First-principles data

Lu4Al3GaC4 (Cm); PET-MAD-S 1.6 (machine-learned potential); VRH shear modulus G: 94.82 GPa; VRH-averaged elastic modulus E: 218.4 GPa; frequency of the highest optical mode at Γ in the computed cell: 669.0 cm⁻¹; energy of mixing ΔE_mix (reference states: LuAlC and LuGaC, both in space group Cmcm): -2.287 meV/atom; polycrystalline Poisson's ratio ν (Hill average): 0.152; polycrystalline P-wave velocity: 5.298 km s⁻¹